{"formula": "surface reaction Rh(cyclo[C(CHCH3)CHCHCHCH])_ads → Rh_ads + cyclo[C(CHCH3)CHCHCHCH]_ads on Rh(111)", "xc": "rev-vdW-DF2", "d_TS(Rh-C), breaking bond [Å]": 2.57, "imaginary frequency of the transition state (magnitude, rigid slab) [1/cm]": 32, "net charge on the adsorbate at the saddle point (Bader partitioning) [e]": -0.22, "ΔE_ZPE‡ for the forward reaction [eV]": -0.02}